Calculated properties

LDA gives L12 Fe₃Ge a lowest optical phonon at the zone centre (negative if imaginary) of 171.0 cm⁻¹.

r²SCAN predicts that CrFeW₂ (Fm3̄m) (lattice parameters set to Ta₂CrFe values) has a net magnetic moment of 0.50 μB/atom.

HSE06 predicts that In4AuSb5 (R3m) has a formation energy of -0.09 eV/atom.

PBEsol+SOC gives RbVN2 (Fd-3m) a mean electron effective mass of 0.21 m_e.

r2SCAN+D3(BJ) gives BrFILa (R3m) a lowest optical phonon at the zone centre (negative if imaginary) of 75.55 cm⁻¹.

r2SCAN+SOC gives Pb2SnSe2Te (P-3m1) (+3% biaxial strain in the (10-10) plane) a volume of 31.3 Å³/atom.

optPBE-vdW gives IrMo₂Rh (I4/mmm) a volume of 15.0 Å³/atom.

HSE06 gives Pb₂Se₄SnZn (P2/m) a density of states within about 0.2 eV of the Fermi level of 0.029 states/eV per atom.

GGA-PBEsol gives STe₇Zn₈ (P3m1) a hole mass (harmonic mean over directions) of 0.229 m_e, a shear modulus (Hill average) of 24.48 GPa, a Young's modulus (Hill average) of 63.54 GPa, a highest zone-centre vibration of the computed cell of 281.5 cm⁻¹, an energy of mixing from ZnS and ZnTe in the P63mc structure of 20.61 meV/atom and a Poisson's ratio (Hill average) of 0.298.

GGA-PBEsol gives CPTi₂ (P6₃/mmc) a volume of 12.2 Å³/atom.

r²SCAN gives wurtzite aluminium arsenide (P6₃mc) (at a pressure of 1 GPa) a lattice constant a of 3.987 Å, a lattice constant c of 6.559 Å, a density of 3.747 g/cm³, a mean distance to the nearest neighbour of 2.445 Å, a shortest distance from As to its first shell of neighbours of 2.445 Å and a longest distance from As to its first shell of neighbours of 2.455 Å. As measured, AlAs (F-43m) at ambient pressure has a density of 3.79 g/cm³ (298 K).

LDA+SOC predicts that Al₃In₃Mn₂Ru₄ (I4/mmm) has a net magnetic moment of 0.53 μB/atom.